Simulation summary

monoclinic C₁₅H₁₆O₂ (space group No. 4) was studied in r2SCAN+rVV10, where its splitting of the top two valence bands equals 0.00 eV. Sc2Te3 (space group R-3) was studied in r2SCAN+rVV10, where its splitting of the top two valence bands equals 0.00 eV. tetradymite-type Sb₂Te₂Se was studied in r2SCAN+rVV10, where its splitting of the top two valence bands equals 1.34 eV. monoclinic Li₂PdO₃ (space group No. 12) was studied in r²SCAN, where its splitting of the top two valence bands equals 0.09 eV.